Simulation summary

AlMn2Ta(110) (Fm-3m), 4.2-Å-thick slab by LDA => electron work function 4.72 eV
IrCo5 (Cmmm), (010) surface, 10.5 Å film by PBEsol => electron work function 4.72 eV
TiHfN(100) (Pmn21), 7.9-Å-thick slab by BLYP => electron work function 2.38 eV
rhombohedral Bi (R-3m), (10-11) surface, 11.3 Å film by PBE => electron work function 4.28 eV; vs expt.: Bi (α-As type, R-3m): work function 4.3 eV
titanium monoselenide (TiSe) (Pnma), (100)-oriented surface, 9.6-Å-thick slab by PBEsol => electron work function 4.73 eV
2H-LiNbS2 (P63/mmc), (11-20) surface, 5.0 Å film by PBEsol => electron work function 4.35 eV
W2Nb(100) (Fmmm), 8.0-Å-thick slab by PBEsol => electron work function 3.67 eV
MoSeTe (P21/m), 2D sheet, thickness of 3 layers by LDA => electron work function 4.93 eV
IrO2 (Pa-3), (110) surface, 5.2 Å film by vdW-DF2 (remark: doubtful: the cells may differ in a second way, such as a distortion that only some of them made, so their differences needn't come from the stated change) => electron work function 5.50 eV
AlCoRhTi(110) (P4mm), 4.2-Å-thick slab by revPBE => electron work function 4.15 eV
tantalum disilicide (TaSi2), thin film exposing the (0001) face, thickness ~9 Å, Zr replacing the outermost Ta atoms by PBE => electron work function 3.51 eV
platinum dialuminide (PtAl2), thin film exposing the (110) face, thickness ~8 Å, In replacing the outermost Al atoms by PBEsol => electron work function 4.38 eV
IrLaSi3(100) (I4mm), 6.4-Å-thick slab by PBE => electron work function 3.97 eV
SnHfSe4 (P2/m), 2D sheet, thickness of 2 layers by r2SCAN+D3(BJ) => electron work function 6.15 eV
fcc ytterbium(001), 16.1-Å-thick slab by RPBE => electron work function 2.07 eV; vs expt.: Yb (Fm-3m): work function 2.6 eV (approximate value)
NiMgO2(11-20) (R-3m), 9.0-Å-thick slab by LDA => electron work function 4.28 eV
SnS2, As substituting for S in a sheet, 1 in 24 by PBE+D3(BJ) (remark: doubtful) => electron work function 6.47 eV
OsSb2, (100) film, about 9 Å thick, with P for the outermost Sb by PBEsol => electron work function 5.02 eV
B2 FeCo(110), 4.0-Å-thick slab by PBE => electron work function 4.71 eV
Ta3CrTe7Se, sheet by PBE (remark: doubtful) => electron work function 4.35 eV
cadmium tin arsenide (CdSnAs2) (R-3m), (11-20)-oriented surface, 8.0-Å-thick slab by LDA => electron work function 4.92 eV
L12 Pd3La(111), 4.9-Å-thick slab by PBE => electron work function 3.38 eV
zirconium ditelluride (ZrTe2) (P-3m1), 2D sheet, thickness of 4 layers by LDA => electron work function 5.15 eV
iron monoboride (FeB), thin film exposing the (001) face, thickness ~8 Å, Ni replacing the outermost Fe atoms by PBEsol => electron work function 5.08 eV